We ran DD-RSH-CAM on Mo on Zr's site in ZrO2 (Pca21) (remark: a further charge may be stable) and found that its highest thermodynamically stable charge state is 2 e. We ran r²SCAN with HSE06 band edges on interstitial Mo in alpha-AlF3 (R-3c) (remark: a lower state may be missing; the carriers may be the host's own; a charge may not be stable) and found that its highest thermodynamically stable charge state is 4 e. When Ca on Y's site in cubic Y2O3 (Ia-3) (on the 8a site with 6 O neighbours at a mean 2.28 Å) is calculated with r²SCAN with HSE06 band edges (remark: a further charge may be stable; this method missed its lab check), the highest thermodynamically stable charge state is 0.00 e and the minimum stable charge state is -1 e. We ran HSE on S replacing O (S_{O}) in alpha-Al₂O₃ (remark: a further charge may be stable) and found that its highest thermodynamically stable charge state is 4 e and its minimum stable charge state is 0.00 e. We ran DD-RSH-CAM on interstitial Al in HfSiO4 (I41/amd) (remark: a lower state may be missing; this method missed its lab check) and found that its highest thermodynamically stable charge state is 3 e. When W replacing Al (W_{Al}) in wurtzite AlN is calculated with DD-RSH-CAM, the highest thermodynamically stable charge state is 3 e and the minimum stable charge state is -2 e. When Y replacing C (Y_{C}) in 3C-SiC is calculated with HSE (remark: a charge may not be stable; not checked against measurements), the highest thermodynamically stable charge state is 4 e. When F replacing Si (F_{Si}) in FeSi-type RuSi is calculated with HSE (remark: a further charge may be stable; this method missed its lab check), the highest thermodynamically stable charge state is 1 e and the minimum stable charge state is -1 e. We ran HSE on Ru replacing Ti (Ru_{Ti}) in Pb₂ZrTiO₆ (R3m, #160) (remark: a charge may not be stable) and found that its highest thermodynamically stable charge state is 3 e. When Cu replacing Hf (Cu_{Hf}) in ferroelectric orthorhombic HfO₂ is calculated with HSE (remark: a charge may not be stable; the carriers may be the host's own; a further charge may be stable; this method missed its lab check), the highest thermodynamically stable charge state is 4 e. We ran HSE on P replacing Ge (P_{Ge}) in zinc-blende GeSi (F4̄3m, #216) (remark: a further charge may be stable; this method missed its lab check) and found that its highest thermodynamically stable charge state is 1 e and its minimum stable charge state is 0.00 e. When a Zn interstitial (Znᵢ) in monoclinic As₂Se₃ is calculated with HSE (remark: a further charge may be stable; a lower state may be missing; this method missed its lab check), the highest thermodynamically stable charge state is 2 e and the minimum stable charge state is 0.00 e. We ran HSE on Zr replacing Mo (Zr_{Mo}) in hexagonal MoTe₂ and found that its highest thermodynamically stable charge state is 0.00 e and its minimum stable charge state is -2 e. We ran HSE on Ce replacing Ti (Ce_{Ti}) in anatase TiO₂ (I4₁/amd, #141) (remark: a charge may not be stable; the carriers may be the host's own; not checked against measurements) and found that its highest thermodynamically stable charge state is 4 e. When a K interstitial (Kᵢ) in zinc-blende InAs (F4̄3m, #216) is calculated with r²SCAN+rVV10 with HSE06 band edges (remark: a lower state may be missing; this method missed its lab check), the highest thermodynamically stable charge state is 1 e and the minimum stable charge state is 0.00 e. When interstitial Pd in rutile SnO2 (P42/mnm) is calculated with DD-RSH-CAM (remark: a further charge may be stable; a lower state may be missing; this method missed its lab check), the highest thermodynamically stable charge state is 4 e and the minimum stable charge state is 0.00 e. When Mn replacing Zn (Mn_{Zn}) in ZnInGaO₄ (R3m, #160) is calculated with DD-RSH-CAM (remark: this method missed its lab check), the highest thermodynamically stable charge state is 3 e and the minimum stable charge state is 0.00 e. When Sb replacing Ge (Sb_{Ge}) in rhombohedral GeTe is calculated with DD-RSH-CAM (remark: a further charge may be stable; this method missed its lab check), the highest thermodynamically stable charge state is 1 e and the minimum stable charge state is 0.00 e. We ran HSE on Cd on La's site in hexagonal La2O3 (P-3m1) (remark: a charge may not be stable; a further charge may be stable; not checked against measurements) and found that its highest thermodynamically stable charge state is 1 e. When substitutional Pd (Pd_{Si}) in c-Si is calculated with HSE (remark: a further charge may be stable), the highest thermodynamically stable charge state is 0.00 e and the minimum stable charge state is -1 e. When Mg on Ga's site in zinc-blende GaSb (F-43m) is calculated with HSE (remark: not checked against measurements), the highest thermodynamically stable charge state is 0.00 e and the minimum stable charge state is -1 e. When O on As's site in zinc-blende AlAs (F-43m) is calculated with HSE (remark: this method missed its lab check), the highest thermodynamically stable charge state is 1 e and the minimum stable charge state is -1 e. We ran HSE on a P interstitial (Pᵢ) in β-MoSi₂ (P6₂22, #180) (remark: a lower state may be missing; a further charge may be stable; this method missed its lab check) and found that its highest thermodynamically stable charge state is 0.00 e. When Sn on Ga's site in CuAu-ordered GaAlAs2 (P-4m2) (an ordered alloy) is calculated with HSE (remark: a further charge may be stable; this method missed its lab check), the highest thermodynamically stable charge state is 1 e and the minimum stable charge state is 0.00 e. We ran DD-RSH-CAM on Cr replacing Hf (Cr_{Hf}) in HfZrO₄ (P1̄, #2) (ordered phase of the alloy) (remark: a further charge may be stable; this method missed its lab check) and found that its highest thermodynamically stable charge state is 1 e and its minimum stable charge state is -2 e. When H adatom on a freestanding 2H-WS₂ monolayer is calculated with HSE, the q_max (stable charge states) is 1 e and the lowest stable charge state is -1 e. We ran r²SCAN with HSE06 band edges on Y replacing B (Y_{B}) in zinc-blende BN and found that its highest thermodynamically stable charge state is 1 e and its minimum stable charge state is 0.00 e. When Na replacing Y (Na_{Y}) in Y₃Al₅O₁₂ garnet is calculated with DD-RSH-CAM (remark: a further charge may be stable), the highest thermodynamically stable charge state is 4 e and the minimum stable charge state is -2 e. We ran DD-RSH-CAM on Al replacing Ti (Al_{Ti}) in tetragonal BaTiO₃ (P4mm, #99) (remark: the perfect host is probably unstable at 0 K; this method missed its lab check) and found that its highest thermodynamically stable charge state is 1 e and its minimum stable charge state is -1 e. We ran r²SCAN with HSE06 band edges on substitutional Ru (Ru_{Ge}) in diamond-cubic Ge (Fd3̄m, #227) (remark: a further charge may be stable; this method missed its lab check) and found that its highest thermodynamically stable charge state is 0.00 e and its minimum stable charge state is -1 e. We ran HSE on Cu replacing Si (Cu_{Si}) in alpha-quartz SiO₂ (P3₂21, #154) (remark: the carriers may be the host's own; a charge may not be stable; this method missed its lab check) and found that its highest thermodynamically stable charge state is 1 e. We ran HSE on Sr on Ga's site in beta-Ga2O3 (C2/m) (on the 4i site with 6 O neighbours at a mean 2.00 Å) (remark: a lower state may be missing; the carriers may be the host's own; a charge may not be stable; a further charge may be stable; not checked against measurements) and found that its highest thermodynamically stable charge state is 1 e.